crystal & space group & case & functional & result \\
\hline
antiperovskite Ti3InC & Pm-3m & double counting: fixed, bands: pbesol, kelvin: 600 & PBEsol+DMFT at 600 K with a fixed double counting & magnetic ions' share of the states at the poorer edge of the gap by DMFT, taken as 0 if there is no gap or a wide band sets it 0.00 % \\
tetragonal Mg$_4$Rh$_3$Au (1 0 0) surface & I4/mmm & - & r²SCAN & surface energy 1.6 J/m² \\
TlV4O8 & Cm & - & r²SCAN+U & largest atomic moment 1.40 μB; magnetisation 0.39 T; lead of parallel spins over the best other order 4 meV per magnetic atom \\
orthorhombic Al$_5$P$_3$Se$_3$ & Pmm2 & - & r²SCAN+rVV10 & volume 22 Å³ per atom \\
Rb2VO3 & Cmce & - & HSE06 & largest atomic moment 0.67 μB; magnetisation 0.00 T; lead of parallel spins over the best other order -55 meV per magnetic atom \\
monoclinic FeNi$_5$ & C2/m & - & r²SCAN & shear modulus 99 GPa; Young's modulus 257 GPa \\
triclinic As$_{16}$S$_{17}$ & P1 & - & r²SCAN & bulk modulus 6 GPa \\
monoclinic Ba$_2$AgAu$_2$ (0 0 1) surface & C2/m & - & r²SCAN & work function 2.2 eV \\
rhombohedral LaMg$_2$Ni$_9$ (01$\bar{1}$5) surface & R$\bar{3}$m & - & r²SCAN & surface energy 1.8 J/m² \\
monoclinic Mg$_4$FeO$_5$ & C2/m & - & r²SCAN+U & largest atomic moment 3.41 μB; magnetisation 0.00 T; lead of parallel spins over the best other order -3 meV per magnetic atom \\
monoclinic SrMg$_2$Ga$_2$N$_4$ & Cm & - & HSE06 & calculated least direct gap 2.99 eV \\
orthorhombic aluminium tetraoxycarbide & Cmc2$_1$ & - & r²SCAN & shear modulus 73 GPa; Young's modulus 186 GPa \\